DFT results

| compound | symmetry | system | theory | remark | result |
|---|---|---|---|---|---|
| ZnAu2Pd2 | I4/mmm | - | HSE | - | minimum optical phonon frequency ω_min at the Γ point (imaginary modes negative) 69.67 cm⁻¹ |
| Ga4AsPSb2 | I-4 | uniaxial strain ε = +1% along [100] | PET-OMAD-S (machine-learned potential) | - | minimum optical phonon frequency ω_min at the Γ point (imaginary modes negative) 66.72 cm⁻¹ |
| Ag3Co | I4/mmm | - | r²SCAN | not the ground state; doubtful: differences from other cells or methods may come from unequal k-meshes, smearings or other settings | minimum optical phonon frequency ω_min at the Γ point (imaginary modes negative) 104.8 cm⁻¹ |
| Hg3MgTe4 | Amm2 | - | r²SCAN | - | minimum optical phonon frequency ω_min at the Γ point (imaginary modes negative) 15.75 cm⁻¹ |
| PdCsCl3 | C2/m | - | GGA-PBEsol | - | minimum optical phonon frequency ω_min at the Γ point (imaginary modes negative) 24.58 cm⁻¹; ⟨ε∞⟩ 3.278; direction-averaged n(0) 1.811 |
| Rh3Ti | Pm-3m | [001] axis strained by +3%, remaining dimensions unchanged | HSE | - | minimum optical phonon frequency ω_min at the Γ point (imaginary modes negative) 147.2 cm⁻¹ |
| Ga4InP3Sb2 | R3m | lattice parameters set to InGa4As3Sb2 values | SevenNet-l3i5 (machine-learned potential) | - | minimum optical phonon frequency ω_min at the Γ point (imaginary modes negative) 37.73 cm⁻¹ |
| Mo2TaSi2C5 | P3m1 | - | GGA-PBEsol | - | minimum optical phonon frequency ω_min at the Γ point (imaginary modes negative) 57.26 cm⁻¹ |
| CoHfGe2 | P4/nmm | under biaxial strain of +4.5% in the (110) plane, other dimensions fixed | r²SCAN | - | minimum optical phonon frequency ω_min at the Γ point (imaginary modes negative) 75.96 cm⁻¹ |
| Al2LuSi2 | P-3m1 | under biaxial strain of +1.6% in the (0001) plane, other dimensions fixed | r²SCAN | - | minimum optical phonon frequency ω_min at the Γ point (imaginary modes negative) 142.8 cm⁻¹ |
| RhPd3 | Pm-3m | lattice parameters set to Pd3Ag values | MACE-MPA-0 (machine-learned potential) | - | minimum optical phonon frequency ω_min at the Γ point (imaginary modes negative) 112.0 cm⁻¹ |
| La2SH4 | R-3m | - | DFT-LDA | - | minimum optical phonon frequency ω_min at the Γ point (imaginary modes negative) 88.74 cm⁻¹ |
| AlInBaTe4 | P4/nbm | - | r²SCAN | - | minimum optical phonon frequency ω_min at the Γ point (imaginary modes negative) 31.57 cm⁻¹; average lattice thermal conductivity at room temperature 1.607 W m⁻¹ K⁻¹; κ_lat ⊥ c at room temperature 1.303 W m⁻¹ K⁻¹; lattice thermal conductivity in the c direction at room temperature 2.214 W m⁻¹ K⁻¹; average lattice thermal conductivity of the isotopically pure crystal at room temperature 1.620 W m⁻¹ K⁻¹ |
| Hf2RhAl3 | R-3m | - | GGA-PBEsol | - | minimum optical phonon frequency ω_min at the Γ point (imaginary modes negative) 107.5 cm⁻¹; phonon-limited basal-plane resistivity at room temperature 47.59 μΩ-cm; c-axis electron-phonon resistivity at room temperature 24.01 μΩ-cm; λep 0.418; conduction-electron mean free path at room temperature 4.425 nm |
| SnTaBa2O6 | P4/mmm | [110] axis strained by +1.5%, remaining dimensions unchanged | GGA-PBEsol | - | minimum optical phonon frequency ω_min at the Γ point (imaginary modes negative) -70.41 cm⁻¹ |
| RhAgCs2Cl6 | P-3m1 | - | optB88-vdW | - | minimum optical phonon frequency ω_min at the Γ point (imaginary modes negative) 41.82 cm⁻¹ |
| TaCs3S2Se2 | Fmm2 | under biaxial strain of +2% in the (001) plane | MACE-MPA-0 (machine-learned potential) | - | minimum optical phonon frequency ω_min at the Γ point (imaginary modes negative) 27.99 cm⁻¹ |
| Ag4BaAs2 | R-3m | - | r²SCAN | - | minimum optical phonon frequency ω_min at the Γ point (imaginary modes negative) 34.32 cm⁻¹ |
| AlGa2Zr6 | P-62m | - | GGA-PBEsol | - | minimum optical phonon frequency ω_min at the Γ point (imaginary modes negative) 90.26 cm⁻¹; phonon-limited basal-plane resistivity at room temperature 173.2 μΩ-cm; c-axis electron-phonon resistivity at room temperature 56.80 μΩ-cm; λep 0.660; conduction-electron mean free path at room temperature 1.605 nm |
| Al4CuSi | I4_1/amd | - | GGA-PBEsol | - | minimum optical phonon frequency ω_min at the Γ point (imaginary modes negative) 146.8 cm⁻¹; phonon-limited basal-plane resistivity at room temperature 12.30 μΩ-cm; c-axis electron-phonon resistivity at room temperature 12.67 μΩ-cm; λep 0.392; conduction-electron mean free path at room temperature 10.65 nm |
| SnCdSeO6 | P312 | - | DFT-LDA | - | minimum optical phonon frequency ω_min at the Γ point (imaginary modes negative) 102.5 cm⁻¹; ⟨ε∞⟩ 4.514; direction-averaged n(0) 2.125; extraordinary minus ordinary refractive index -0.145 |
| PbCs2Se2O8 | R-3m | lattice parameters set to Rb2PbSe2O8 values | GGA-PBEsol | - | minimum optical phonon frequency ω_min at the Γ point (imaginary modes negative) -33.66 cm⁻¹; ⟨ε∞⟩ 3.604; direction-averaged n(0) 1.899; extraordinary minus ordinary refractive index -0.062 |
| Ru2ZrGe | P4/mmm | - | GGA-PBEsol | - | minimum optical phonon frequency ω_min at the Γ point (imaginary modes negative) 114.7 cm⁻¹; average linear CTE at room temperature 8.016 ppm/°C; mean Gruneisen parameter ⟨γ⟩ (300 K) 2.062 |
| Cu3Ni2Ba | P6/mmm | - | GGA-PBEsol | - | minimum optical phonon frequency ω_min at the Γ point (imaginary modes negative) 83.66 cm⁻¹; phonon-limited basal-plane resistivity at room temperature 19.37 μΩ-cm; c-axis electron-phonon resistivity at room temperature 17.32 μΩ-cm; λep 0.261; conduction-electron mean free path at room temperature 8.832 nm |